DFT results

crystal, symmetry, case, method, remark, Fermi contact hyperfine constant for ¹⁹F [MHz], ¹⁹F axial hyperfine parameter (A∥ − a_iso)/2 [MHz]
alpha-quartz GeO2, P3121, "F on O's site next to F on O's site, charge +1, spin 1/2, about C1 symmetry, nucleus: F with 1 Ge at 1.79 Å, part of the defect, 2.18 Å from the atom with the most spin", DFT-HSE06, this charge is never the stable one; in a test radical the isotropic part was over 25% off the all-electron value, 755, 152